Compound	Space group	System	Method	Computed band gap [eV]
Pb2CO2	I-4m2	-	r2SCAN+D3(BJ)	0.00
half-Heusler PtSnTi	No. 216	-1.5% biaxial strain in the (001) plane	HSE06	1.35